DFT results

## initially bare TiN(100) with 8.4 N per nm² removed and 3 F put in place of each, in-plane supercell area: 0.71 nm2
RPBE//r²SCAN+rVV10 results
remark: a rebuilt layer, which a real surface needn't reach
work function (WF): 4.48 eV
work function change relative to the unmodified surface: 1.85 eV

## Ru (P63/mmc, no. 194), unsupported 0.7-nm-thick nanosheet with (10-10) faces, made, atomic layers: 6, termination: Ru on both faces, cut 0.78 Å above the adjacent layer, top-face adsorbate: ordered H, 8.7 at./nm²
DFT (r2SCAN) results
remark: this method missed its lab check on elements' work functions; magnetic here, unlike the bulk, perhaps spuriously
mean work function φ (upper and lower surfaces): 5.13 eV